1. single Au adatom on 3%-biaxially-tensile-strained monolayer MoS₂: r²SCAN+rVV10 shortest distance to an S atom at the transition state of the lowest-barrier hop 2.57 Å, height h at the TS of the most favorable hop, above the top atom of the clean surface 1.96 Å, Bader partial charge at the lowest-barrier hop's transition state 0.04 e, abs(μ_spin) on the adatom (Hirshfeld, easiest-hop saddle) 0.52 Bohr magnetons